## amorphous HfO2 with 6.7 OH per nm², HfCl4 adsorbed on a full inhibitor layer of octylphosphonic acid (bound by OctPO3H2 + OH* → PC8H17O3* + H* + H2O; 5.0 per nm²), less one molecule per cell,, 1.19 nm² cell
ωB97M-V//r2SCAN+rVV10 results
remark: not checked against measurements; includes a rearrangement of the surface; one patch of a glass that a learned potential made; the reference layer relaxed to a lower form
molecular adsorption energy (negative if bound): -1.90 eV